First-principles data

Formula  Symmetry  Case  Functional  Remark  Result
ordered Hf0.25Zr0.75O2  No. 6  -  DFT-r2SCAN  -  formation energy from the elements -3.74 eV/atom
AsNbO5  No. 85  (100) slab, 13.2 Å film  optB86b-vdW  doubtful: it includes the strain energy of another functional's geometry  surface energy 1.18 J/m²
Bi4Co3NiZr4  No. 215  -  DFT-r2SCAN  -  formation energy from the elements -0.42 eV/atom
TiNb2Pt  P42/mmc  neutral Nb-on-Ti antisite, 32-atom cell  r2SCAN+SOC  doubtful: the k-mesh, or the interpolation on it, may be too coarse  electronic density of states near the Fermi level (within about 0.4 eV) 0.827 states/eV per atom